Calculated properties

- TiAu9 (C2/m), neutral Ti-on-Au antisite (site 2 of 5), 30-atom cell, Au-rich: MACE-MPA-0 (machine-learned potential) formation energy 0.16 eV
- Pt2PdAl (Fmmm), neutral aluminum-on-platinum antisite defect (12-fold site), relative to the pure elements, supercell of 32 atoms: HSE06 hybrid DFT (remark: doubtful: it includes the strain energy of another functional's geometry) formation energy -1.49 eV
- La2PbSnO6 (R3), neutral tin-site vacancy, relative to the pure elements, supercell of 40 atoms: mBEEF (remark: doubtful: it includes the strain energy of another functional's geometry) formation energy 5.30 eV
- Zr6Pb2O (P4/mnc), neutral zirconium-site vacancy (site 1 of 2), relative to the pure elements, supercell of 36 atoms: r2SCAN meta-GGA formation energy 1.37 eV
- CaYAgS3 (P21/m), neutral Ag vacancy, 24-atom cell, from the pure elements: PET-MAD-S 1.6+D3(BJ) (machine-learned potential) formation energy 0.32 eV
- W2CrSe4Te2 (P3m1), neutral Te-on-W antisite (site 2 of 2), 36-atom cell, from the pure elements: PET-OMat-S (machine-learned potential) (remark: doubtful: it includes the strain energy of another functional's geometry) formation energy 5.23 eV
- ScAg3Al2 (P63/mmc), neutral aluminum-on-scandium antisite defect, relative to the pure elements, supercell of 36 atoms: DFT (PBEsol) formation energy 1.71 eV
- perovskite ScVO3, neutral oxygen-site vacancy (site 2 of 2), relative to the pure elements, supercell of 40 atoms: DFT (PBEsol) formation energy 5.53 eV
- Au2Cu3 (R-3m), neutral copper-site vacancy, Cu-rich case, periodic cell with 35 atoms: r2SCAN+SOC (remark: doubtful: it includes the strain energy of another functional's geometry) formation energy 0.48 eV
- InGa6P7 (R3), neutral Ga vacancy (site 2 of 2), 28-atom cell, from the pure elements: r2SCAN+D3(BJ)-ATM formation energy 4.85 eV
- MgHg2Zn2S5 (R3m), neutral magnesium-on-zinc antisite defect (site 2 of 2), relative to the pure elements, supercell of 30 atoms: HSE06 hybrid DFT formation energy -1.30 eV
- CaMgSn6 (P4/mmm), neutral tin-site vacancy (next to 2 Ca, 2 Mg and 8 Sn), relative to the pure elements, supercell of 32 atoms: HSE06 hybrid DFT (remark: doubtful: it includes the strain energy of another functional's geometry) formation energy 0.39 eV
- Ta2Pd9Ga (P4/mmm), neutral Pd vacancy (site 3 of 4), 24-atom cell, from the pure elements: DFT (PBEsol) formation energy 2.40 eV
- Cs2ZrO3 (Cmcm), neutral oxygen self-interstitial, relative to the pure elements, supercell of 36 atoms: DFT (PBEsol) formation energy -0.15 eV
- Cd5B3O9Cl (Cm), neutral cadmium-site vacancy (next to 2 Cl and 4 O), relative to the pure elements, supercell of 36 atoms: WC (remark: doubtful: it includes the strain energy of another functional's geometry) formation energy 4.65 eV
- LiTl2FeF6 (Fm-3m), neutral Fe vacancy, 40-atom cell, from the pure elements: HSE06 hybrid DFT (remark: doubtful: it includes the strain energy of another functional's geometry) formation energy 7.22 eV
- Zr2WMoC4 (P2/m), neutral zirconium-on-tungsten antisite defect, relative to the pure elements, supercell of 32 atoms: HSE06 hybrid DFT (remark: doubtful: it includes the strain energy of another functional's geometry) formation energy -1.89 eV
- ordered Sn0.375Ge0.25Si0.375 (P3m1), neutral germanium self-interstitial, relative to the pure elements, supercell of 32 atoms: vdW-DF3-opt1 (remark: doubtful: it includes the strain energy of another functional's geometry) formation energy 2.50 eV
- Ti4NbAl5 (Cm), neutral titanium-site vacancy (next to 9 Al and 3 Ti), relative to the pure elements, supercell of 30 atoms: HSE06 hybrid DFT (remark: doubtful: it includes the strain energy of another functional's geometry) formation energy 2.11 eV
- TiNb5Al2C4 (P-3m1), neutral titanium-on-aluminum antisite defect, relative to the pure elements, supercell of 48 atoms: HSE06 hybrid DFT (remark: doubtful: it includes the strain energy of another functional's geometry) formation energy 1.03 eV
- HfNb2TiO8 (Pmm2), neutral Ti-on-Nb antisite (site 1 of 2), 24-atom cell, from the pure elements: PET-MAD-S 1.6 (machine-learned potential) formation energy -1.74 eV
- BaAu2O2 (I41/amd), neutral H interstitial, 30-atom cell, from the pure elements: r2SCAN+D3(BJ) formation energy 0.75 eV
- ZrBr2Cl (Amm2), neutral chlorine-site vacancy, relative to the pure elements, supercell of 32 atoms: r2SCAN+rVV10 (remark: doubtful: it includes the strain energy of another functional's geometry) formation energy 4.57 eV
- Ta3TiC2Sn2 (P3m1), neutral carbon-site vacancy (next to 6 Ta), relative to the pure elements, supercell of 32 atoms: HSE06 hybrid DFT (remark: doubtful: it includes the strain energy of another functional's geometry) formation energy 2.11 eV